Simulation summary

1. monoclinic TlCu₃Se₂ (1 0 0) surface (No. 12), 13.8 Å thin film: r2SCAN E_vac − E_VBM 3.97 eV
2. Sn3GeS2Se6 (P3m1), neutral Ge-on-S antisite (site 1 of 2), 36-atom cell, from the pure elements: HSE06+D3(BJ) (remark: doubtful: it includes the strain energy of another functional's geometry) formation energy 3.23 eV
3. Mg2TeO5 (C2/c): r2SCAN+D3(BJ) calculated largest E_g near the Fermi energy 3.343 eV, calculated energy of the lowest unoccupied state relative to the highest occupied state 3.343 eV
4. monoclinic Ca₂Pd₆Sb (No. 12): PBEsol lowest ω_opt(Γ) (< 0 if imaginary) 64.51 cm^-1